Simulation summary

Formula	Space group	System	Method	Result
LuMoO4	P2/c	temperature: 300	DFT (r2SCAN)	share of the heat-carrying phonons' scattering that is by four-phonon collisions at 300 K by the Boltzmann equation in r2SCAN 3.6 %; free path beyond which half of the heat is carried at 300 K by the Boltzmann equation in r2SCAN 39.9 nm
Cu2GeS3	Cmc21	-	hybrid DFT (HSE06)	net moment 0.00 μB/atom
rock salt YN	-	-	r2SCANh	static permittivity 67.2
Mg4SiS6	Cc	-	DFT (r2SCAN)	lattice thermal conductivity along a at 300 K by the Boltzmann equation in r2SCAN 1.39 W/(m K); lattice thermal conductivity along b at 300 K by the Boltzmann equation in r2SCAN 1.20 W/(m K); lattice thermal conductivity along c at 300 K by the Boltzmann equation in r2SCAN 1.27 W/(m K); free path beyond which half of the heat is carried at 300 K by the Boltzmann equation in r2SCAN 10.0 nm; mean lattice thermal conductivity with one isotope of each element at 300 K by the Boltzmann equation in r2SCAN 1.29 W/(m K); share of the heat-carrying phonons' scattering that is by four-phonon collisions at 300 K by the Boltzmann equation in r2SCAN 30.4 %